Within hybrid DFT (HSE06), Cl_C–H_i in 4H-SiC (P6_3mc, hexagonal) (h configuration on the C sublattice, M(q = +1) = 1 μ_B, M(q = 0) = 0 μ_B, with the q = +1 state metastable) (remark: such values missed their lab check) is found to have a Franck–Condon relaxation energy in charge state +1 after a vertical transition from charge state 0 of 0.47 eV, a Huang-Rhys parameter for charge state +1, from the relaxed geometry of charge state 0 of 7.7, an effective harmonic phonon energy of the q = +1 potential energy curve in the +1/0 configuration coordinate diagram of 55 meV, a Franck–Condon relaxation energy in charge state 0 after a vertical transition from charge state +1 of 0.31 eV, a Huang-Rhys parameter for charge state 0, from the relaxed geometry of charge state +1 of 4.9 and an effective harmonic phonon energy of the q = 0 potential energy curve in the +1/0 configuration coordinate diagram of 54 meV.

N on O's site in HfO2 (Pca21) (on the O site with 3 Hf neighbours at a mean 2.10 Å, net spin 1 μB at charge +2 and 0 μB at charge +1, in a metastable form at charge +1) was studied in DD-r2SCAN (remark: such values missed their lab check), where its Franck–Condon relaxation energy in charge state +2 after a vertical transition from charge state +1 equals 1.29 eV, its Huang-Rhys parameter for charge state +2, from the relaxed geometry of charge state +1 equals 32, its effective harmonic phonon energy of the q = +2 potential energy curve in the +2/+1 configuration coordinate diagram equals 35 meV, its Franck–Condon relaxation energy in charge state +1 after a vertical transition from charge state +2 equals 1.27 eV, its Huang-Rhys parameter for charge state +1, from the relaxed geometry of charge state +2 equals 35 and its effective harmonic phonon energy of the q = +1 potential energy curve in the +2/+1 configuration coordinate diagram equals 31 meV.

A P_Al center in wurtzite AlN (net spin moment: 0 μB for charge +2, 1 μB for charge +1) was studied in DFT (r2SCAN) (remark: one charge is never the lowest (negative U); such values missed their lab check), where its Franck–Condon relaxation energy in charge state +2 after a vertical transition from charge state +1 equals 1.93 eV, its Huang-Rhys parameter for charge state +2, from the relaxed geometry of charge state +1 equals 29, its effective harmonic phonon energy of the q = +2 potential energy curve in the +2/+1 configuration coordinate diagram equals 64 meV, its effective harmonic phonon energy of the q = +1 potential energy curve in the +2/+1 configuration coordinate diagram equals 58 meV and its emission linewidth at 0 K for hole capture by the +1 charge state equals 0.83 eV.